Calculated properties

transition-state theory on ωB97M-V//r2SCAN+rVV10 run on amorphous Al2O3 surface with an OH density of 7.2 nm⁻², reaction [CHO2]* + Mo(CO)6 → [CHO2]Mo(CO)5* + CO at a full inhibitor layer of HCOOH (bound by HCOOH + OH* → CHO2* + H2O; 4.5 per nm²), less one molecule per cell,, 1.11 nm² supercell, gas pressure 10 Pa (remark: not checked against measurements; an unconfirmed saddle; one patch of a glass that a learned potential made; the slab has a lower form; with estimated vibrations) finished: kB T² d ln k/dT for the reaction from the adsorbed state at 250 °C = 1.37 eV, decadic logarithm of the rate coefficient in s⁻¹ for reaction out of the adsorbed state at 250 °C = -0.9, log10(k_−1/s⁻¹) for the reverse step at 250 °C = 6.4, log10 of the reaction probability per surface collision at 250 °C = -11.2
transition-state theory on optB88-vdW//r2SCAN+rVV10 run on pristine TiN(100), reaction MoO2Cl2 → MoO2Cl* + Cl* at a full inhibitor layer of 3-hexyne (bound by hexyne → C6H9* + ½ H2; 2.8 per nm²), less one molecule per cell,, 1.78 nm² supercell, gas pressure 10 Pa (remark: not checked against measurements; its electronic state is in doubt; with estimated vibrations) finished: kB T² d ln k/dT for the reaction from the adsorbed state at 400 °C = 0.69 eV, decadic logarithm of the rate coefficient in s⁻¹ for reaction out of the adsorbed state at 400 °C = 8.0, log10 of the one-way (forward) rate per site in s⁻¹ at 400 °C, with no reverse reaction = 4.2